When Al2BrN (P-6m2, No. 187) is calculated with LDA, the average volume per atom is 18.4 Å3/atom.
We ran MACE-MPA-0 (machine-learned potential) on CNb3P3Ta (R3m, No. 160) and found that its average volume per atom is 14.9 Å3/atom.